a free-standing (111) film of 5 cation layers cut from polar orthorhombic (Pca21) ZrO2, polar axis c, with 1 × (O replaced by N on the positive face and O replaced by F on the negative face) per 46 Å² cell by r2SCAN+rVV10 (remark: not checked against measurements) → polar displacement at the film center normalized to the bulk value (along the bulk polar direction) 100 %, in-plane polar displacement of cations relative to anions at the film centre (magnitude) 0.227 Å, cation off-centring towards the positive face, measured relative to the anions at the film centre 0.181 Å